Simulation summary

Within r²SCAN, Zr4CoPd (P4/mmm, tetragonal) is found to have a ΔH_f of -0.3 eV/atom. HgZnTe2 (R3m) was studied in MS-B86bl, where its ΔH_f equals -0.3 eV/atom. Within r²SCAN, Zr5MoC2N4 (P-6m2, hexagonal) is found to have a ΔH_f of -1.2 eV/atom. Ti3Fe2Ga3 (P-62m, hexagonal) was studied in HSE, where its ΔH_f equals -0.1 eV/atom. MgZnSeTe (R3m) was studied in r²SCAN, where its ΔH_f equals -1.0 eV/atom. Within HSE, ordered CsMg2Se1.5S0.5 (Amm2, orthorhombic) is found to have a ΔH_f of -1.0 eV/atom. Within LDA, In2Ga5As7 (R3m) (remark: doubtful: it includes the strain energy of another functional's geometry) is found to have a ΔH_f of -0.3 eV/atom. Within optB86b-vdW, CaCuPtSi2 (I-4m2, tetragonal) is found to have a ΔH_f of -0.7 eV/atom. Within HSE, ordered HgSi0.5Ge0.5P2 (I-4, tetragonal) is found to have a ΔH_f of -0.1 eV/atom. Within LAK, CoNiCuAl2 (P3m1, trigonal) is found to have a ΔH_f of -0.1 eV/atom. YNiSi2 (Amm2, orthorhombic) was studied in PET-OMat-S (machine-learned potential), where its ΔH_f equals -0.4 eV/atom. Within rVV10, ε-InSe (P-6m2) is found to have a ΔH_f of -0.5 eV/atom. Experiment gives InSe (phase not stated) a formation enthalpy of -118 kJ/mol, or -0.6115 eV/atom (298.15 K). Within r²SCAN, Y3AgGa2 (P4/mmm, tetragonal) is found to have a ΔH_f of -0.6 eV/atom. MgCuPdAu (Pmmm, orthorhombic) was studied in HSE, where its ΔH_f equals -0.5 eV/atom. MgTl2Se4 (P-42m) was studied in PET-OMAD-S (machine-learned potential), where its ΔH_f equals -0.4 eV/atom. NaAgAl2S4 (I-4) was studied in GGA-PBEsol, where its ΔH_f equals -1.0 eV/atom.